Calculations on BaRh3O6 in #12 with r2SCAN+rVV10 yield a ρ of 6.16 g/cc, a cohesive energy of 5.12 eV atom⁻¹ and a DOS at the Fermi level of 0.34 per eV per atom.